Computed values

I4/mmm TiAl3(112) on Pnnm PtO2(010); r2SCAN+rVV10 (remark: this method failed a lab check: work of separation); work of separation W_sep 8.00 J/m²
WC/GaP(110) contact; DFT-r2SCAN; interface energy per unit area 2.28 J/m²
film of CoS₂(100) on PtSb(101̄0); r2SCAN+rVV10; work of separation W_sep 0.61 J/m²; shortest interatomic distance across the interface 2.75 angstrom; V_CPD 0.19 eV
W impurity on the Ti site at the interface between C54-phase TiSi₂(010) and Si(001), at a coverage of 1.35 × 10¹⁴ atoms cm⁻²; DFT-HSE06 (remark: the contact is strongly strained; an idealized interface; the same calculation in r2SCAN failed its lab check); ΔE_seg from C54-TiSi₂ 0.01 eV
SrZnF₄(101)/rhombohedral Al₂O₃(011̄2) junction; r2SCAN+rVV10 with HSE06 band edges; barrier height for holes going from SrZnF₄ to Al₂O₃ -2.22 eV; barrier height for electrons going from Al₂O₃ to SrZnF₄ -2.76 eV
a-Dy₀.₇Si₀.₃O₁.₆₅/4H-SiC insulator-semiconductor interface; r2SCAN with hybrid band edges (remark: a learned potential made the glass; this method failed a lab check: barrier for electrons; 4f levels left out); barrier height for electrons going from 4H-SiC to Dy₀.₇Si₀.₃O₁.₆₅ 0.972 eV
crystalline HfTaC2 on amorphous Al2O3 with 4.5 O/nm² between them; DFT-r2SCAN (remark: a learned potential made the glass); metal work function after separation from the dielectric 4.646 eV
film of Ti₅Si₃(0001) on hexagonal MoTe₂(0001); r2SCAN+rVV10 (remark: this method failed a lab check: work of separation); work of separation W_sep 1.31 J/m²
Zr2Si on F-terminated diamond(110); r2SCAN with HSE06 band edges (remark: this method failed its lab check); Φ_Bn 0.85 eV; Φ_Bp 4.45 eV
Pbcn BiVO4(010) on Pna21 MgGeN2(010); r2SCAN+rVV10; work of separation W_sep 1.68 J/m²; shortest interatomic distance across the interface 1.81 angstrom; interfacial dipole shift 1.28 eV
W(110) on ZnTiO3(0001) (ilmenite structure); r2SCAN+rVV10 with HSE06 band edges; Φ_Bn 1.08 eV
Pm-3m FeCo(110) on F-43m BAs(110); r2SCAN+rVV10 (remark: this method failed a lab check: work of separation); work of separation W_sep 2.86 J/m²
Fm-3m Pb(100) on P3121 GeO2(10-11); r2SCAN+rVV10 with HSE06 band edges (remark: this method failed a lab check: a barrier's change between two metals on one substrate); Φ_Bn 1.16 eV; Φ_Bp 4.27 eV
ZrGe₂/GaAs(110) contact; DFT-r2SCAN; interface energy per unit area 0.62 J/m²
NbB/β-Ga₂O₃(100) contact; DFT-r2SCAN; interface energy per unit area 1.46 J/m²
AgAlTe₂(110)/CdSnAs₂(110) junction; r2SCAN+rVV10 with HSE06 band edges (remark: not checked against measurements); barrier height for holes going from AgAlTe₂ to CdSnAs₂ -0.31 eV; barrier height for electrons going from CdSnAs₂ to AgAlTe₂ 1.46 eV
In₀.₀₆₂₅Al₀.₉₃₇₅As₀.₄₃₇₅Sb₀.₅₆₂₅/CdSe heterojunction on a (110) CdSe substrate; HSE06 + spin-orbit coupling (remark: this method failed a lab check: barrier for electrons); barrier height for electrons going from In₀.₀₆₂₅Al₀.₉₃₇₅As₀.₄₃₇₅Sb₀.₅₆₂₅ to CdSe -1.118 eV
film of BaAg₅(101̄0) on monoclinic Al₂O₃(100); r2SCAN+rVV10; shortest interatomic distance across the interface 2.76 angstrom; interfacial dipole shift -0.25 eV
CoAl(110)/FeB-type HfSi(210) interface; r2SCAN+rVV10; work of separation W_sep 3.22 J/m²; adhesion energy W_ad (capped at twice the metal's surface energy) 3.22 J/m²; contact angle (CA) 78 deg; interfacial distance 1.82 angstrom
Pm-3m Ni3Si(111) on R-3m YOF(0001); r2SCAN+rVV10 with HSE06 band edges (remark: this method failed a lab check: a barrier's change between two metals on one substrate); Φ_Bn 3.27 eV; Φ_Bp 3.39 eV
cubic CdSe(110)/AlInAs₂(100) [zincblende (110)] junction, coincidence cell 3; r2SCAN+rVV10 with HSE06 band edges (remark: this method missed its lab check); barrier height for holes going from CdSe to AlInAs₂ -0.75 eV; barrier height for electrons going from AlInAs₂ to CdSe -0.75 eV
film of Bi₂In₄S₉(100) on Na₂S₅(011); r2SCAN+rVV10; work of separation W_sep 0.15 J/m²; shortest interatomic distance across the interface 2.83 angstrom; interfacial dipole shift 0.47 eV
film of Ti₂AlN(0001) on rhombohedral InSe(0001); r2SCAN+rVV10 (remark: this method failed a lab check: work of separation); work of separation W_sep 2.40 J/m²
film of Ta(111) on Rh(111); r2SCAN+rVV10; work of separation W_sep 5.40 J/m²; shortest interatomic distance across the interface 2.45 angstrom; V_CPD -1.29 eV